Simulation summary

Within r2SCAN+rVV10, Mg3In2Se6(11-20) (space group R3, #146) (terminated by Se (out of MgSe) over Mg2Se (out of Mg2Se2) and In2Se3, from the bulk band edges) is found to have an ionization energy of 5.99 eV.